{"compound": "wurtzite GaN", "system": "Be-for-Ga substitution paired with a Cd-for-Ga substitution", "method": "DFT-r2SCAN", "remark": "the host may rearrange around Be_Ga–Cd_Ga(+1)", "(+1/-1) transition level above the valence band [eV]": -0.21}
{"compound": "InAlAs2", "space_group": "R3m, No. 160", "system": "As self-interstitial", "method": "r2SCAN+rVV10 with HSE06 band edges", "acceptor ionization energy (0/-1) [eV]": 0.72, "(0/-1) acceptor level below the conduction band [eV]": 0.67}